Q: What does r2SCAN meta-GGA give for the tin niobium sulfide SnNbS$_2$ (No. 194)?
A: The electron–phonon coupling constant λ is 0.55, the Σλ_ν/λ for the three lowest phonon branches (ν = 1–3) is 39 %, the critical temperature for superconductivity is 1.2 K, the superconducting Tc from anisotropic theory is 2.4 K, the Tc (McMillan) is 1.4 K and the T$_c$^AD is 1.4 K.

Q: What does r2SCAN meta-GGA give for CuGa$_2$MnRh$_2$Ti$_2$ (No. 115)?
A: The electron–phonon coupling constant λ is 0.20, the Σλ_ν/λ for the three lowest phonon branches (ν = 1–3) is 30 %, the critical temperature for superconductivity is 0.00 K, the superconducting Tc from anisotropic theory is 0.00 K, the phonon-enhanced Sommerfeld coefficient is 7.0 mJ/(K² mol of formula units) and the N(E$_F$) for both spins is 0.31 per eV per atom.